Na2SnMoN4 [I-4] was studied in DD-RSH-CAM, where its theoretical smallest direct gap equals 3.578 eV.
Within DFT-LDA, NiAs-type TiTe (under 4.5 GPa pressure) is found to have a theoretical band gap of 0.00 eV.
rhombohedral Hf<sub>2</sub>In<sub>2</sub>C [R-3m, no. 166] (+3% isotropic strain within the (0001) plane) was studied in DFT (r2SCAN), where its lattice constant a equals 3.430 Å, its lattice constant c equals 30.05 Å, its density equals 9.740 g/cm³, its mean distance to the nearest neighbour equals 2.502 Å, its shortest distance from In to its first shell of neighbours equals 2.797 Å and its longest distance from In to its first shell of neighbours equals 3.430 Å.
hexagonal BaAgBi [P6<sub>3</sub>/mmc, no. 194] (+3% isotropic strain within the (11-20) plane) was studied in PBE0 (remark: doubtful: the k-points may have missed a band edge, or a crossing of bands), where its theoretical band gap equals 0.78 eV.
orthorhombic Tl<sub>2</sub>FeSe<sub>2</sub> [Ibam, no. 72] was studied in DFT (r2SCAN) (remark: not the ground state), where its volume equals 28.3 Å³ per atom.
Within PET-OMat-S (machine-learned potential), monoclinic Ge<sub>4</sub>Sn<sub>2</sub>Te<sub>3</sub>Se<sub>3</sub> [C2/m, no. 12] is found to have a volume of 27.4 Å³ per atom.
cubic TaMo [Fd-3m, no. 227] was studied in hybrid DFT (HSE06), where its theoretical band gap equals 0.00 eV.
Within PET-MAD-S 1.6 (machine-learned potential), Li2Se2SbPS2 [Pm] is found to have a bulk modulus of 29 GPa.